| formula | space group | system | functional | result |
|---|---|---|---|---|
| calcite-type CFeO3 | - | spins alternating (10-10) planes | HSE03 | net spin moment 0.00 Bohr magnetons per atom |
| orthorhombic Cl3K2P3Ta2 | Amm2 | - | MACE-MPA-0 (machine-learned potential) | minimum optical phonon frequency ω_min at the Γ point (imaginary modes negative) -29.17 cm-1 |